DFT results

Q: What does HSE06 give for tetragonal BeCdP4Sn2(121) surface (#82) (top layer half a layer of P, then Sn, from the bulk band edges)?
A: The ionization potential is 5.50 eV.

Task: estimate the r2SCAN+rVV10 result for the (110) facet of C$_{10}$H$_{12}$FeN$_6$O$_2$PdS$_4$ (P-1, triclinic) (terminated by H over C, H, HN, C, half a layer of H, C, H, C, HN and C, from the bulk band edges).
Answer: ionization potential 3.92 eV

Task: estimate the r2SCAN result for the (001) surface of Ca2Al(SO4)2ClF2·4H2O (I4/m) (ending in 4 O over Ca, from the bulk band edges).
Answer: ionization potential 7.20 eV

Q: What does r2SCAN give for the (110) facet of ZnSO$_4$ (anhydrous zinc sulfate) (Cmcm, orthorhombic) (terminated by half a layer of Zn over O, from the bulk band edges)?
A: The ionization potential is 7.63 eV.

Task: estimate the r2SCAN result for the (001) facet of GaZn$_2$AgS$_4$ (I-42m, tetragonal) (terminated by half a layer of Zn over 2 S, from the bulk band edges).
Answer: ionization potential 5.77 eV

Task: estimate the HSE06 result for the (100) facet of BeP$_2$O$_6$ (beryllium polyphosphate) (C222$_1$, orthorhombic) (terminated by half a layer of O over half a layer of P, 2 O, half a layer of O and Be$_2$P, from the bulk band edges).
Answer: ionization potential 9.85 eV

Task: estimate the HSE06 result for the (0001) facet of soda niter (NaNO$_3$) (terminated by half a layer of Na over NO$_3$, from the bulk band edges).
Answer: ionization potential 7.20 eV

Task: estimate the HSE06 result for the (11-20) surface of MgHgO2 (R-3m) (ending in MgHgO2 over MgHgO2, from the bulk band edges).
Answer: ionization potential 6.48 eV

Q: What does r2SCAN give for the (001) facet of MnBiS$_2$Cl (Pnma, orthorhombic) (terminated by Bi over SCl, from the bulk band edges)?
A: The ionization potential is 4.66 eV.

Q: What does r2SCAN+rVV10 give for the (01-1) surface of C2H7GdO8S (P-1) (ending in H (out of HO) over H (out of GdC2H2O2), O, O, H, H, H, GdC2HO2 (out of GdC2H2O2), O (out of HO) and O, from the bulk band edges)?
A: The ionization potential is 6.52 eV.

Task: estimate the r2SCAN+U result for the (10-14) facet of MnZrB$_2$O$_6$ (R-3, rhombohedral) (terminated by O over O and MnZrB$_2$O$_2$, from the bulk band edges).
Answer: ionization potential 6.58 eV

Q: What does r2SCAN give for the (110) facet of chalcopyrite zinc germanium diarsenide (terminated by ZnGeAs$_2$ over ZnGeAs$_2$, from the bulk band edges)?
A: The ionization potential is 5.03 eV.